| Crystal | Case | Functional | Remark | Distance from the attacked Si to the molecule's S [Å] |
|---|---|---|---|---|
| amorphous hydrogenated silicon with 10 at.% hydrogen content (simulated as H12Si108) | reaction Si-H + H2S → Si-SH + H2 of one molecule with one Si-H bond, at one 1.5 Å bond picked for a low transition state, with the attacked Si bonded to 1 H and 3 Si, and the leaving H to 1 Si, in the product | r2SCAN+rVV10 | a learned potential made the glass | 2.18 |